Calculated properties

a shorted capacitor of polar (Pca21) HfO2 (001) between IrAl(110) electrodes (8 cation planes thick, CsCl-type IrAl strained to fit the film, abrupt single-domain model, polarization counted from cubic fluorite, polarized from bottom to top, with one O moved from the film's outermost layer into the electrode at the bottom interface, one per 79 Å², neutral cell, planes counted from the interface that the polarization points away from) was studied in r2SCAN+rVV10 (remark: not checked against measurements), where its defect-induced band shift in cation layer 7 with respect to the Fermi level equals -0.01 eV and its defect-induced band shift in cation layer 8 with respect to the Fermi level equals 0.01 eV.

Within r2SCAN+rVV10, a shorted capacitor of polar (Pca21) Hf0.5Zr0.5O2 (001) between W(110) electrodes (8 cation planes thick, ordered alloy, bcc W strained to fit the film, abrupt single-domain model, polarization counted from cubic fluorite, polarized from bottom to top, with one added O atom between cation planes 2 and 3 from the bottom, one per 79 Å², neutral cell, planes counted from the interface that the polarization points away from) (remark: not checked against measurements; the added atom left the layer that it was put in) is found to have a defect-induced band shift in cation layer 7 with respect to the Fermi level of 0.18 eV and a defect-induced band shift in cation layer 8 with respect to the Fermi level of -0.01 eV.

Within r2SCAN+rVV10, a shorted capacitor of wurtzite AlN (0001) between RhAl(110) electrodes (8 cation planes thick, CsCl-type RhAl strained to fit the film, abrupt single-domain model, polarized from bottom to top, with one N moved from the film's outermost layer into the electrode at the top interface, one per 83 Å², neutral cell, planes counted from the interface that the polarization points away from) (remark: not checked against measurements; the electrode is strained by up to 6.4%) is found to have a defect-induced band shift in cation layer 7 with respect to the Fermi level of -0.19 eV and a defect-induced band shift in cation layer 8 with respect to the Fermi level of -0.22 eV.